Computed values

[r2SCAN+SOC] Te (Pm-3m), (001) surface, 9.7 Å film (remark: doubtful: it includes the strain energy of another functional's geometry): surface energy = 0.16 J/m²
[DFT (r2SCAN)] LaSc2NO2 (P-3m1), neutral La vacancy, 54-atom cell: density of states within about 0.4 eV of the Fermi level = 0.243 states/eV per atom
[r2SCAN+rVV10] Heusler FeCo2Ge (#225), Sn_{Ge} center, 1 in 8: density of states within about 0.4 eV of the Fermi level = 0.257 states/eV per atom, spin polarisation near the Fermi level = 14.82 %, net spin moment of the cell = 47.99 μB, largest spin moment on one atom = 3.155 μB
[DFT (LDA)] Ru2Co3Ni5 (#156): density of states within about 0.4 eV of the Fermi level = 1.335 states/eV per atom, spin polarisation near the Fermi level = -34.74 %, largest spin moment on one atom = 1.700 μB
[AM05] AuSnSbTe3 (P21/m), Bi substituting for Te (next to 3 Au, 1 Sb and 2 Sn), 1 in 12: computed gap between filled and empty levels = 0.000 eV
[DFT (r2SCAN)] Y4SnSiS2 (#119): bulk modulus = 73 GPa
[vdW-DF-C09] AgCu3Al6 (P3m1), Pd substituting for Cu (site 1 of 3), 1 in 12: density of states within about 0.4 eV of the Fermi level = 0.272 states/eV per atom
[hybrid DFT (HSE06)] lanthanum stannate (#227), Nb_{Sn} center, 1 in 8: lattice constant a = 10.69 Å, mean distance from the doped site to its 6 nearest neighbours = 2.068 Å, change in volume per atom = -0.170 %